DFT results

hexagonal close-packed Ru | Meep, on r²SCAN | dense-line contrast of the mask: 91.6 % | mask's best-focus shift between two pitches: 15.4 nm
Sn₃AuNa₂ (P6₃/mmc) | Meep, on r²SCAN | dense-line contrast of the mask: 93.8 % | mask's best-focus shift between two pitches: 17.5 nm